First-principles data

r2SCAN meta-GGA predicts that Au2CuAl (P4/mmm) has an absorption of a small sphere in water (400 to 700 nm) of 20 μm²/μm³ and an absorption of a small sphere in water (700 to 1350 nm) of 2.9 μm²/μm³. r2SCAN meta-GGA gives Y2RhPtGa4 (Amm2, no. 38) an absorption of a small sphere in water (400 to 700 nm) of 18 μm²/μm³ and an absorption of a small sphere in water (700 to 1350 nm) of 6.3 μm²/μm³.